First-principles data

Task: estimate the PET-MAD-S 1.6 (machine-learned potential) result for RbY₂TlSe₄ [P6̄m2, #187].
Answer: K0 38 GPa

Q: What does DFT-PBEsol give for Mg₂CdZnSe₃S [Cm, #8]?
A: The K0 is 54 GPa.

Task: estimate the DFT-r2SCAN result for CdIn₂GeSbAs₃ [Cm, #8].
Answer: K0 55 GPa

Task: estimate the DFT-PBEsol result for SrZrPt₂ [P4/mmm, #123].
Answer: K0 98 GPa

Q: What does DFT-PBEsol give for Ba₂IrCu [R3m, #160]?
A: The K0 is 24 GPa.

Task: estimate the SevenNet-0 (machine-learned potential) result for Ti₂CSb [P6₃/mmc, #194].
Answer: K0 138 GPa

Task: estimate the DFT-r2SCAN result for AgZnVS4 [I-4].
Answer: K0 34 GPa

Q: What does DFT-PBEsol give for W₂Ru₃PtNi₂ [Fmmm, #69]?
A: The K0 is 313 GPa.

Q: What does DFT-PBEsol give for CaSb₂SnO₆ [R3, #146]?
A: The K0 is 37 GPa.

Task: estimate the GFN1-xTB (tight binding) result for Al₈P₄As₃Sb [P3m1, #156].
Answer: K0 69 GPa

Q: What does rVV10 give for Zr₃STe₅ [P3m1, #156]?
A: The K0 is 31 GPa.

Q: What does DFT-PBEsol give for Ag₂SnPbBr₆ [Cm, #8]?
A: The K0 is 16 GPa.

Task: estimate the rVV10 result for Ga₂IClBr₄ [P1, #1].
Answer: K0 19 GPa

Q: What does DFT-PBEsol give for B₈P₅Sb₃ [Pm, #6]?
A: The K0 is 140 GPa.

Task: estimate the DFT-PBEsol result for Zr2TiHfN4 [P3m1].
Answer: K0 270 GPa

Task: estimate the DFT-PBEsol result for WMoRu₄Ir₂ [Amm2, #38].
Answer: K0 353 GPa

Task: estimate the DFT-PBEsol result for Pd3FeZn2 [P4/mmm].
Answer: K0 175 GPa

Task: estimate the DFT-PBEsol result for Al₂Ge₂O₇ [C2/m, #12].
Answer: K0 173 GPa

Q: What does rev-vdW-DF2 give for Al2SeS [R3m]?
A: The K0 is 32 GPa.

Task: estimate the DFT-r2SCAN result for Ga₂AlN₂As [Cm, #8].
Answer: K0 137 GPa

Task: estimate the DFT-HSE06 result for Sc₂SbO₂ [I4/mmm, #139].
Answer: K0 93 GPa

Task: estimate the vdW-DF3-opt2 result for Rb₂TeF₄Br₂ [I4/mmm, #139].
Answer: K0 17 GPa

Q: What does DFT-HSE06 give for Mg₂InN [R3̄m, #166]?
A: The K0 is 65 GPa.

Q: What does DFT-PBEsol give for SrCaMgPSb [Cmc2₁, #36]?
A: The K0 is 42 GPa.